Simulation summary

formula & case & method & remark & result \\
\hline
the aqueous cleavage of the Si-As bond of SiH2(OH)-AsH2 (a cluster model of arsenic-doped silicon) by HF & 3 further explicit waters, etchant at 1 mol/L, associative path & DLPNO-CCSD(T)/CBS//B3LYP-D4 plus ωB97M-V/SMD solvation & this method missed its lab check & Gibbs free energy of activation ΔG‡ at 25 °C for the greatest climb from the reactants or any previously reached minimum 70.8 kJ/mol; base-10 logarithm of the per-bond Eyring rate in s⁻¹ at 25 °C and an etchant concentration of 1 mol L⁻¹ 0.4 \\
NH$_{3}$-mediated Si–O bond scission in the SiO$_{2}$ model cluster Si(OH)$_{2}$F-OSi(OH)$_{3}$ in water & 3 further explicit waters, etchant at 1 mol/L, associative path & ωB97M-V/SMD//B3LYP-D4 & this method missed its lab check & Gibbs free energy of activation ΔG‡ at 25 °C for the greatest climb from the reactants or any previously reached minimum 84.4 kJ/mol; base-10 logarithm of the per-bond Eyring rate in s⁻¹ at 25 °C and an etchant concentration of 1 mol L⁻¹ -2.0; log_10 of the per-bond second-order Eyring rate constant (M⁻¹ s⁻¹) at 25 °C in the dilute limit -2.0 \\
the aqueous cleavage of the Si-Si bond of SiF3-SiH3 (a cluster model of silicon) by HF & 3 further explicit waters, etchant at 1 mol/L, an alternative to the lowest path found, associative path & r2SCAN-D4/SMD//B3LYP-D4 & this method missed its lab check & Gibbs free energy of activation ΔG‡ at 25 °C for the greatest climb from the reactants or any previously reached minimum 95.3 kJ/mol \\
the aqueous cleavage of the Si-C bond of Si(OH)3-CH2SiH3 (a cluster model of SiC or SiCO) by HF & 1 further explicit water, etchant at 1 mol/L, dissociative path & ωB97M-V/C-PCM//B3LYP-D4 & this method missed its lab check & Gibbs free energy of activation ΔG‡ at 25 °C for the greatest climb from the reactants or any previously reached minimum 167.0 kJ/mol; base-10 logarithm of the per-bond Eyring rate in s⁻¹ at 25 °C and an etchant concentration of 1 mol L⁻¹ -16.5 \\
neutral Ge–O bond hydrolysis in Ge(OH)F$_{2}$–OGe(OH)$_{3}$ (GeO$_{2}$ cluster model) in water & 3 further explicit waters, in pure water, an alternative to the lowest path found, associative path & LC-ωPBE-D3(BJ)/SMD//B3LYP-D4 & this method missed its lab check & Gibbs free energy of activation ΔG‡ at 25 °C for the greatest climb from the reactants or any previously reached minimum 35.1 kJ/mol \\
breaking of the Si–H bond in SiH$_{3}$-H by aqueous HF$_{2}$⁻ & 3 further explicit waters, etchant at 1 mol/L, associative path & DLPNO-CCSD(T)/CBS//B3LYP-D4 plus ωB97M-V/SMD solvation & this method missed its lab check & Gibbs free energy of activation ΔG‡ at 25 °C for the greatest climb from the reactants or any previously reached minimum 76.8 kJ/mol; base-10 logarithm of the per-bond Eyring rate in s⁻¹ at 25 °C and an etchant concentration of 1 mol L⁻¹ -0.7 \\
aqueous cleavage of the Ge-Ge bond of Ge(GeH3)(OH)2-GeH3 (a cluster model of germanium) by F⁻ with NH4⁺ & 3 further explicit waters, etchant at 1 mol/L, its parts already together, associative path & LC-ωPBE-D3(BJ)/SMD//B3LYP-D4 & this method missed its lab check; ωB97M-V's barriers for Ge and SiGe are far above those from measured etch rates & Gibbs free energy of activation ΔG‡ at 25 °C for the greatest climb from the reactants or any previously reached minimum 126.8 kJ/mol; common logarithm of the transition-state theory (TST) rate per bond per second with 1 molar pre-associated etchant at 25 °C -9.4 \\
aqueous cleavage of the Hf-O bond of Hf(OH)3-OZr(OH)3 (a cluster model of doped or mixed HfO2) by F⁻ & 3 further explicit waters, etchant at 1 mol/L, a path on which the metal first binds the new group & r2SCAN-D4/SMD//B3LYP-D4 & this method missed its lab check; the metal has fewer neighbors than in many solids, so may react far more easily than its film; the metal may hold too few waters; ωB97M-V's barriers on metals are below measured ones; forms with a further bridge, which can be much lower, were left out & Gibbs free energy of activation ΔG‡ at 25 °C for the greatest climb from the reactants or any previously reached minimum 56.9 kJ/mol; base-10 logarithm of the per-bond Eyring rate in s⁻¹ at 25 °C and an etchant concentration of 1 mol L⁻¹ 2.8 \\
aqueous-phase attack of H2O on the oxide of SiGe (modeled by the Ge(OH)$_{3}$-OSiH$_{3}$ cluster) with rupture of the Ge–O bond & 3 further explicit waters, in pure water, an alternative to the lowest path found, associative path & DLPNO-CCSD(T)/CBS//B3LYP-D4 plus ωB97M-V/SMD solvation & this method missed its lab check & Gibbs free energy of activation ΔG‡ at 25 °C for the greatest climb from the reactants or any previously reached minimum 72.1 kJ/mol \\
the aqueous cleavage of the Si-Si bond of Si(OH)3-SiH3 (a cluster model of silicon) by NH3 & 3 further explicit waters, etchant at 1 mol/L, an alternative to the lowest path found, associative path & PBE0-D3(BJ)/SMD//B3LYP-D4 & this method missed its lab check & Gibbs free energy of activation ΔG‡ at 25 °C for the greatest climb from the reactants or any previously reached minimum 97.4 kJ/mol \\
aqueous cleavage of the Si-H bond of Si(BH3⁻)(SiH3)(OH)-H (a cluster model of silicon with boron) by OH⁻ & 3 further explicit waters, etchant at 1 mol/L, associative path & LC-ωPBE-D3(BJ)/SMD//B3LYP-D4 & this method missed its lab check; continuum solvation is poor at so high a charge & Gibbs free energy of activation ΔG‡ at 25 °C for the greatest climb from the reactants or any previously reached minimum 85.1 kJ/mol; base-10 logarithm of the per-bond Eyring rate in s⁻¹ at 25 °C and an etchant concentration of 1 mol L⁻¹ -2.1 \\
the aqueous cleavage of the Si-O bond of SiH3-OH by HF2⁻ & 3 further explicit waters, etchant at 1 mol/L, associative path & ωB97M-V/C-PCM//B3LYP-D4 & this method missed its lab check & Gibbs free energy of activation ΔG‡ at 25 °C for the greatest climb from the reactants or any previously reached minimum 57.3 kJ/mol; base-10 logarithm of the per-bond Eyring rate in s⁻¹ at 25 °C and an etchant concentration of 1 mol L⁻¹ 2.7 \\
H$_{3}$O⁺-assisted hydrolysis of Si(NH$_{2}$)$_{3}$–NHSi(CH$_{3}$)$_{3}$ (a cluster mimicking SiCN) at the Si–N bond in water & 3 further explicit waters, etchant at 1 mol/L, associative path & r2SCAN-D4/SMD//B3LYP-D4 & this method missed its lab check; probably overstates the barrier, as another protonated group would leave first; ωB97M-V's Si-N barriers are far below those from measured etch rates & Gibbs free energy of activation ΔG‡ at 25 °C for the greatest climb from the reactants or any previously reached minimum 46.3 kJ/mol; base-10 logarithm of the per-bond Eyring rate in s⁻¹ at 25 °C and an etchant concentration of 1 mol L⁻¹ 4.7 \\
the aqueous cleavage of the Si-N bond of SiH(NH2)2-NHSiH3 (a cluster model of hydrogen-rich nitride or polysilazane) by HF with H3O⁺ & 3 further explicit waters, etchant at 1 mol/L, its parts already together, a second alternative to the lowest path found, associative path & PBE0-D3(BJ)/SMD//B3LYP-D4 & this method missed its lab check; ωB97M-V's Si-N barriers are far below those from measured etch rates & Gibbs free energy of activation ΔG‡ at 25 °C for the greatest climb from the reactants or any previously reached minimum 34.7 kJ/mol \\
Si–Si bond oxidation in SiH$_{2}$(OH)-Si(OH)$_{3}$ (Si cluster model) by aqueous HO$_{2}$⁻ & 3 further explicit waters, etchant at 1 mol/L, multistep oxidation & ωB97M-V/C-PCM//B3LYP-D4 & this method missed its lab check & Gibbs free energy of activation ΔG‡ at 25 °C for the greatest climb from the reactants or any previously reached minimum 33.1 kJ/mol; base-10 logarithm of the per-bond Eyring rate in s⁻¹ at 25 °C and an etchant concentration of 1 mol L⁻¹ 7.0 \\
acid hydrolysis of the Si–C bond in SiF$_{3}$-CH(SiH$_{3}$)$_{2}$ (a cluster model of SiC or SiCO) by H$_{3}$O⁺ in aqueous solution & 3 further explicit waters, etchant at 1 mol/L, associative path & ωB97M-V/C-PCM//B3LYP-D4 & this method missed its lab check; probably too high, as the hydronium must stay beside the bond & Gibbs free energy of activation ΔG‡ at 25 °C for the greatest climb from the reactants or any previously reached minimum 197.4 kJ/mol; base-10 logarithm of the per-bond Eyring rate in s⁻¹ at 25 °C and an etchant concentration of 1 mol L⁻¹ -21.8 \\
Hf-O cleavage by aqueous HO$_{2}$⁻ (O-O bond preserved) in a Hf(OH)$_{3}$-OHf(OH)$_{3}$ cluster representing HfO$_{2}$ & 3 further explicit waters, etchant at 1 mol/L, a path on which the metal first binds the new group & PBE0-D3(BJ)/SMD//B3LYP-D4 & this method missed its lab check; the metal has fewer neighbors than in many solids, so may react far more easily than its film; the metal may hold too few waters; ωB97M-V's barriers on metals are below measured ones; forms with a further bridge, which can be much lower, were left out & Gibbs free energy of activation ΔG‡ at 25 °C for the greatest climb from the reactants or any previously reached minimum 54.8 kJ/mol; base-10 logarithm of the per-bond Eyring rate in s⁻¹ at 25 °C and an etchant concentration of 1 mol L⁻¹ 3.2 \\
Si-Si bond scission by OH⁻(aq) across the SiF-Si dimer of the H-passivated Si9 cage cut from Si(100) to model silicon & 3 further explicit waters, etchant at 1 mol/L, associative path & ωB97M-V/C-PCM//B3LYP-D4 & this method missed its lab check & Gibbs free energy of activation ΔG‡ at 25 °C for the greatest climb from the reactants or any previously reached minimum 40.0 kJ/mol; base-10 logarithm of the per-bond Eyring rate in s⁻¹ at 25 °C and an etchant concentration of 1 mol L⁻¹ 5.8 \\
attack of HCl(aq) that breaks the Si–N bond of SiF$_{3}$-N(SiH$_{3}$)$_{2}$ (a cluster representing silicon nitride) & 3 further explicit waters, etchant at 1 mol/L, its parts already together, an alternative to the lowest path found, associative path & ωB97M-V/SMD//B3LYP-D4 & this method missed its lab check; ωB97M-V's Si-N barriers are far below those from measured etch rates & Gibbs free energy of activation ΔG‡ at 25 °C for the greatest climb from the reactants or any previously reached minimum 53.8 kJ/mol \\
wet-etch step in which HF and H$_{3}$O⁺ in water jointly break the Ga-O bond of the Ga$_{2}$O$_{3}$ cluster model Ga(OH)F(H$_{2}$O)-OGa(OH)$_{2}$(H$_{2}$O) & 3 further explicit waters, etchant at 1 mol/L, its parts already together, a path on which the metal first binds the new group & LC-ωPBE-D3(BJ)/SMD//B3LYP-D4 & this method missed its lab check; the metal has fewer neighbors than in many solids, so may react far more easily than its film; the metal may hold too few waters; ωB97M-V's barriers on metals are below measured ones; forms with a further bridge, which can be much lower, were left out & Gibbs free energy of activation ΔG‡ at 25 °C for the greatest climb from the reactants or any previously reached minimum 41.8 kJ/mol; common logarithm of the transition-state theory (TST) rate per bond per second with 1 molar pre-associated etchant at 25 °C 5.5 \\
SiON wet-etch step in which OH⁻ cleaves the Si-O bond of the model cluster Si(NH$_{2}$)(OH)$_{2}$-OSiH$_{3}$ in water & 3 further explicit waters, etchant at 1 mol/L, associative path & LC-ωPBE-D3(BJ)/SMD//B3LYP-D4 & this method missed its lab check & Gibbs free energy of activation ΔG‡ at 25 °C for the greatest climb from the reactants or any previously reached minimum 44.5 kJ/mol; base-10 logarithm of the per-bond Eyring rate in s⁻¹ at 25 °C and an etchant concentration of 1 mol L⁻¹ 5.0 \\
aqueous oxidation of the Si-H bond of Si(SiH3)(PH2)(OH)-H (a cluster model of silicon with phosphorus) by H2O2 & 3 further explicit waters, etchant at 1 mol/L, multistep oxidation & PBE0-D3(BJ)/SMD//B3LYP-D4 & this method missed its lab check & Gibbs free energy of activation ΔG‡ at 25 °C for the greatest climb from the reactants or any previously reached minimum 99.2 kJ/mol; base-10 logarithm of the per-bond Eyring rate in s⁻¹ at 25 °C and an etchant concentration of 1 mol L⁻¹ -4.6 \\
the aqueous oxidation of the Ge-Ge bond of GeH2(GeH3)-GeH3 (a cluster model of germanium) by H2O2 with F⁻ & 3 further explicit waters, etchant at 1 mol/L, its parts already together, one-step oxidation & r2SCAN-D4/SMD//B3LYP-D4 & this method missed its lab check; ωB97M-V's barriers for Ge and SiGe are far above those from measured etch rates & Gibbs free energy of activation ΔG‡ at 25 °C for the greatest climb from the reactants or any previously reached minimum 108.3 kJ/mol; common logarithm of the transition-state theory (TST) rate per bond per second with 1 molar pre-associated etchant at 25 °C -6.2 \\
aqueous reaction in which ethaneperoxoic acid oxidizes Si(OH)F$_{2}$-H at its Si–H bond & 3 further explicit waters, etchant at 1 mol/L, an alternative to the lowest path found, multistep oxidation & r2SCAN-D4/SMD//B3LYP-D4 & this method missed its lab check & Gibbs free energy of activation ΔG‡ at 25 °C for the greatest climb from the reactants or any previously reached minimum 25.4 kJ/mol \\
Si-Si bond-breaking attack of HF$_{2}$⁻(aq) on the SiH$_{2}$(SiH$_{3}$)-SiH$_{3}$ cluster model of silicon & 3 further explicit waters, etchant at 1 mol/L, an alternative to the lowest path found, associative path & LC-ωPBE-D3(BJ)/SMD//B3LYP-D4 & this method missed its lab check & Gibbs free energy of activation ΔG‡ at 25 °C for the greatest climb from the reactants or any previously reached minimum 125.5 kJ/mol \\
the aqueous oxidation of the Si-C bond of SiF3-CH3 (a cluster model of a low-k organosilicate) by peracetic acid & 3 further explicit waters, etchant at 1 mol/L, multistep oxidation & PBE0-D3(BJ)/SMD//B3LYP-D4 & this method missed its lab check & Gibbs free energy of activation ΔG‡ at 25 °C for the greatest climb from the reactants or any previously reached minimum 122.3 kJ/mol; base-10 logarithm of the per-bond Eyring rate in s⁻¹ at 25 °C and an etchant concentration of 1 mol L⁻¹ -8.6 \\
neutral In–As bond hydrolysis in In(OH)$_{2}$(H$_{2}$O)–AsH$_{2}$ (InAs cluster model) in water & 3 further explicit waters, in pure water, hydrolysis & ωB97M-V/C-PCM//B3LYP-D4 & this method missed its lab check; the metal has fewer neighbors than in many solids, so may react far more easily than its film; the metal may hold too few waters; ωB97M-V's barriers on metals are below measured ones & Gibbs free energy of activation ΔG‡ at 25 °C for the greatest climb from the reactants or any previously reached minimum 114.0 kJ/mol; common logarithm of the transition-state theory (TST) rate per bond per second in pure water at 25 °C -7.2 \\
aqueous cleavage of the Si-O bond of Si(CH3)3-OSi(OH)3 (a cluster model of a silylated oxide or low-k film) by NH3 & 3 further explicit waters, etchant at 1 mol/L, direct path with no adduct & r2SCAN-D4/SMD//B3LYP-D4 & this method missed its lab check & Gibbs free energy of activation ΔG‡ at 25 °C for the greatest climb from the reactants or any previously reached minimum 104.6 kJ/mol; base-10 logarithm of the per-bond Eyring rate in s⁻¹ at 25 °C and an etchant concentration of 1 mol L⁻¹ -5.5 \\
HF$_{2}$⁻-induced Si–Si bond breaking in water at a SiF-Si vertex of the H-passivated Si10 cage mimicking Si(111) & 3 further explicit waters, etchant at 1 mol/L, associative path & r2SCAN-D4/SMD//B3LYP-D4 & this method missed its lab check & Gibbs free energy of activation ΔG‡ at 25 °C for the greatest climb from the reactants or any previously reached minimum 80.7 kJ/mol; base-10 logarithm of the per-bond Eyring rate in s⁻¹ at 25 °C and an etchant concentration of 1 mol L⁻¹ -1.4 \\
Si–H bond-breaking reaction between the F⁻ anion and Si(OH)F$_{2}$-H with water as solvent & 3 further explicit waters, etchant at 1 mol/L, associative path & r2SCAN-D4/SMD//B3LYP-D4 & this method missed its lab check & Gibbs free energy of activation ΔG‡ at 25 °C for the greatest climb from the reactants or any previously reached minimum 78.5 kJ/mol; base-10 logarithm of the per-bond Eyring rate in s⁻¹ at 25 °C and an etchant concentration of 1 mol L⁻¹ -1.0 \\
aqueous oxidation of the Si-B bond of Si(OH)3-BH3⁻ (a cluster model of boron-doped silicon) by peracetic acid & 3 further explicit waters, etchant at 1 mol/L, one-step oxidation & LC-ωPBE-D3(BJ)/SMD//B3LYP-D4 & this method missed its lab check & Gibbs free energy of activation ΔG‡ at 25 °C for the greatest climb from the reactants or any previously reached minimum 130.2 kJ/mol; base-10 logarithm of the per-bond Eyring rate in s⁻¹ at 25 °C and an etchant concentration of 1 mol L⁻¹ -10.0 \\
the aqueous cleavage of the Si-O bond of Si(OH)2F-OSiH3 (a cluster model of SiO2) by acetic acid & 3 further explicit waters, etchant at 1 mol/L, associative path & r2SCAN-D4/SMD//B3LYP-D4 & this method missed its lab check & Gibbs free energy of activation ΔG‡ at 25 °C for the greatest climb from the reactants or any previously reached minimum 73.3 kJ/mol; base-10 logarithm of the per-bond Eyring rate in s⁻¹ at 25 °C and an etchant concentration of 1 mol L⁻¹ -0.1 \\